Calculated properties

Crystal  Space group  Theory  Result
cubic ScMgAgAu  F-43m, cubic  r²SCAN  position of the reflectivity dip 390 nm; minimum reflectance of the dip 34 %
tetragonal Mg$_{4}$Cu$_{3}$Ag  P4/mmm, tetragonal  r²SCAN  absorption cross section per unit volume of a small sphere in water from 400 to 700 nm 12 μm²/μm³; absorption cross section per unit volume of a small sphere in water from 700 to 1350 nm 3.0 μm²/μm³
Hg4SiSe6  Cc  r2SCAN+rVV10  effective mass of electrons 0.09 m₀
hexagonal Y$_{4}$AuC$_{2}$S  P-6m2, hexagonal  r²SCAN  interband imaginary permittivity ε″ at 3 eV 9.0; interband imaginary permittivity ε″ at 5 eV 5.3
Ag2Ba2Se5U  C2/m  r2SCAN+rVV10  minimum Ag–Se interatomic distance 2.61 angstrom; minimum U–Se interatomic distance 2.81 angstrom; minimum Ba–Se interatomic distance 3.22 angstrom
trigonal Pt$_{2}$Ga$_{3}$  P-3m1, trigonal  r²SCAN  plasma energy ħω_p 5.43 eV; root-mean-square Fermi velocity 8.62 ×10⁵ m/s; bulk resistivity × electron mean free path 15.7 ×10⁻¹⁶ Ω m²; smallest intraband plasma frequency 4.08 eV; maximum Drude plasma frequency 5.99 eV; product of resistivity and electron mean free path along the most favourable axis 13.1 ×10⁻¹⁶ Ω m²
cubic perovskite barium plutonate  -  r2SCAN+U  electron occupation of the 2p subshell per oxygen atom 4.8; occupied O 2p band center relative to the valence band maximum -2.96 eV
hexagonal CaZnGe  P6$_{3}$/mmc, hexagonal  r²SCAN  unscreened Drude plasma frequency ħω_p 2.61 eV; smallest principal value of unscreened ħω_p 2.12 eV; lowest bulk plasmon energy 13.34 eV; α$_{s}$ (opaque sample) 56 %; luminous transmittance of a 10 nm thick film 18 %; width of the hyperbolic region 0.00 eV
monoclinic Tl$_{4}$PuS$_{4}$  C2/m, monoclinic  r2SCAN+rVV10  net spin moment 0.4 μ_B/atom
monoclinic TaS$_{4}$  C2/c, monoclinic  r2SCAN+rVV10  density of states effective mass for electrons 1.1 m₀; effective density of states for electrons at T = 300 K 3.1e+19 cm⁻³; CB1–CB2 separation 0.26 eV; hole effective mass m$_{h}$* 0.73 m₀; hole DOS mass m$_{dh}$ 2.7 m₀; N$_{v}$ at 300 K 1.1e+20 cm⁻³
monoclinic MgMnV$_{2}$O$_{6}$  C2/c, monoclinic  r2SCAN+U  electron effective mass along [101] 5.5 m₀; effective electron mass in the b direction 6.9 m₀; effective mass m$_{n}$* for electrons 22° away from the c axis 19 m₀
tetragonal Tb$_{2}$MgGe$_{2}$  P4/mbm, tetragonal  r²SCAN  color coordinate L* 75; color coordinate a* -1; b* value 1; metric chroma C*$_{ab}$ 2
tetragonal TiPd$_{6}$Ag  P4/mmm, tetragonal  r²SCAN  unscreened Drude plasma frequency ħω_p 4.38 eV; smallest principal value of unscreened ħω_p 4.04 eV; lowest bulk plasmon energy 8.24 eV; localised surface plasmon Q factor (−ε$_{1}$/ε$_{2}$) for 633 nm light 0.14; α$_{s}$ (opaque sample) 35 %; luminous transmittance of a 10 nm thick film 12 %
monoclinic AgPdO(AsO$_{4}$)  C2/c, monoclinic  r²SCAN  position of the reflectivity dip 460 nm; minimum reflectance of the dip 19 %
orthorhombic KNa$_{2}$IrN$_{2}$  Pnnm, orthorhombic  r²SCAN  minimum Ir–N interatomic distance 1.78 angstrom; minimum Na–N interatomic distance 2.38 angstrom; minimum K–N interatomic distance 2.99 angstrom
SbOF  Pbca  r2SCAN+rVV10  elastic stiffness constant C$_{11}$ 45.5 GPa; elastic stiffness constant C$_{12}$ 11.1 GPa; elastic stiffness constant C$_{13}$ 20.6 GPa; elastic stiffness constant C$_{22}$ 42.1 GPa; elastic stiffness constant C$_{23}$ 29.0 GPa; elastic stiffness constant C$_{33}$ 75.8 GPa
rhombohedral Ra$_{2}$LaBiO$_{6}$  R-3, rhombohedral  HSE  theoretical minimum direct band gap 3.76 eV; theoretical band gap including spin-orbit coupling 3.53 eV; theoretical minimum direct band gap with spin-orbit coupling 3.80 eV
tetragonal Ca$_{2}$ZnIn$_{5}$  I4/mmm, tetragonal  r²SCAN  shear modulus μ 29.4 GPa; E-modulus 72.3 GPa; Poisson's ratio 0.23; theoretical density 6.09 g/cm^3; bulk modulus −V(∂P/∂V) 44.3 GPa; universal anisotropy index A^U 0.09
Mg4RhZn3  P4/mmm  r²SCAN  width of the hyperbolic region 0.00 eV; mean interband ε″ (800–2500 nm) 55
Zr2ON2  P1  r²SCAN  effective mass m$_{n}$* for electrons 38° away from the c axis 0.66 m₀; electron effective mass at 28° from the normal to the ac plane 0.74 m₀; effective electron mass along a direction 42° from [010] 0.77 m₀
CaBiF5  C2/c  r2SCAN shifted to the HSE06 gap  n(589 nm) at 8° from c 1.55; principal refractive index at 589 nm (axis close to the bc-plane normal) 1.57; b-axis refractive index at 589 nm 1.57
Nb4C3S  P63/mmc  r²SCAN  cell volume per atom 12 Å³/atom
orthorhombic TaIrSi  Pnma, orthorhombic  r²SCAN  R at λ = 450 nm 50 %; R at λ = 550 nm 51 %; R at λ = 633 nm 55 %; R at λ = 650 nm 55 %
rhombohedral K$_{2}$Sn$_{2}$O$_{3}$  -  r²SCAN  rate of change of the band gap with pressure -99.3 meV/GPa; theoretical band gap volume deformation potential 3.08 eV; theoretical slope of the minimum direct gap vs. ln(V/V$_{0}$) 3.08 eV; bulk modulus −V(∂P/∂V) 31.1 GPa
rhombohedral Na$_{4}$YSc$_{3}$Se$_{8}$  R-3m, rhombohedral  r2SCAN shifted to the HSE06 gap  long-wavelength limit of the optical refractive index n$_{∞}$ 2.45; optical dielectric constant 6.00; index of refraction n for 589 nm light 2.66; long-wavelength refractive-index anisotropy 0.180; 589 nm birefringence 0.275; optical absorption edge at 1 μm⁻¹ (direct transitions only) 3.01 eV
rhombohedral SrLaSbTe  R3m, rhombohedral  HSE  theoretical minimum direct band gap 1.46 eV; theoretical band gap including spin-orbit coupling 0.68 eV; theoretical minimum direct band gap with spin-orbit coupling 1.34 eV
tetragonal MgCo$_{2}$P$_{2}$  I4/mmm, tetragonal  r²SCAN  elastic stiffness constant C$_{11}$ 270 GPa; elastic stiffness constant C$_{12}$ 70.3 GPa; elastic stiffness constant C$_{13}$ 103 GPa; elastic stiffness constant C$_{33}$ 305 GPa; elastic stiffness constant C$_{44}$ 64.2 GPa; elastic stiffness constant C$_{66}$ 74.9 GPa
monoclinic cobalt borate phosphate  Cm, monoclinic  r2SCAN+U  electron occupation of the 3d subshell per cobalt atom 7.2; occupied Co 3d band center relative to the valence band maximum -2.51 eV; electron occupation of the 2p subshell per boron atom 1.0; occupied B 2p band center relative to the valence band maximum -5.24 eV; electron occupation of the 3p subshell per phosphorus atom 1.0; occupied P 3p band center relative to the valence band maximum -5.85 eV
tetragonal Sr$_{2}$CaPd$_{4}$In$_{3}$  P-4m2, tetragonal  r²SCAN  R at λ = 450 nm 41 %; R at λ = 550 nm 59 %; R at λ = 633 nm 65 %; R at λ = 650 nm 65 %
tetragonal Nb$_{3}$IrPt$_{2}$  P4/mmm, tetragonal  r²SCAN  density of states at the Fermi level with spin-orbit coupling 0.61 per eV per atom; E$_{coh}$ (SOC) 6.63 eV per atom
Ce2Sm2C2I2Br3  C2/m  r2SCAN+rVV10  electron occupation of the 2p subshell per carbon atom 3.1; occupied C 2p band center relative to the Fermi level -4.06 eV; electron occupation of the 5p subshell per iodine atom 5.2; occupied I 5p band center relative to the Fermi level -4.87 eV; electron occupation of the 4p subshell per bromine atom 5.3; occupied Br 4p band center relative to the Fermi level -5.26 eV
tetragonal Hf$_{2}$OsH$_{2}$  I4/mmm, tetragonal  r²SCAN  average Bader charge of Hf 1.71 e; average Bader charge of Os -2.02 e; average Bader charge of H -0.70 e